TiRuRhIn (F-43m), (110) surface, 6.6 Å film; r2SCAN+SOC; mean density of states in a window of roughly ±0.2 eV centred on E_F 0.658 states/eV per atom
Au5CuBi4, (110) slab, roughly 12 Å in thickness, outermost Bi sites occupied by Sb; PBEsol; mean density of states in a window of roughly ±0.2 eV centred on E_F 0.496 states/eV per atom
ZrTi3V2C6 (C2/m); MACE-MPA-0 (machine-learned potential); compression modulus 268 GPa
In2Ga3P5 (I-4m2), neutral P vacancy (next to 4 Ga), 30-atom cell, from the pure elements; HSE06 (remark: doubtful: it includes the strain energy of another functional's geometry); formation energy E_f 4.11 eV
β-TaNO (P21/c), (100) surface, 14.7 Å film; HSE06; computed energy band gap 2.73 eV; vs experiment: bulk TaNO (P21/c): band gap = 2.5 eV
La6NiSn2(111) slab (Fm-3m), 5.9 Å thick film; r2SCAN+rVV10; mean density of states in a window of roughly ±0.2 eV centred on E_F 1.299 states/eV per atom
LaPdNiGe2 (P4/nmm); SOGGA; mean density of states in a window of roughly ±0.2 eV centred on E_F 0.600 states/eV per atom
HfZrTi4N6 (P3m1), F on the N site (site 2 of 6), on 1 of 24 sublattice sites; HISS; mean density of states in a window of roughly ±0.4 eV centred on E_F 0.293 states/eV per atom